Calculated properties

rev-vdW-DF2 gives Al(CH3CH(CH2)CH3)2(Me-amd) adsorbed on Al/Rh-terminated RhAl(110) (Me-amd: N,N'-dimethylacetamidinate) a smallest bond length between Al of the adsorbate and Rh of the surface of 2.56 Å, a shortest bond between an Al atom of the adsorbate and an Al atom of the surface of 2.87 Å, a smallest bond length between H of the adsorbate and Rh of the surface of 2.01 Å, a smallest bond length between N of the adsorbate and Rh of the surface of 2.31 Å, a smallest bond length between N of the adsorbate and Al of the surface of 1.99 Å and a longest Al-C bond length in the adsorbate of 2.06 Å.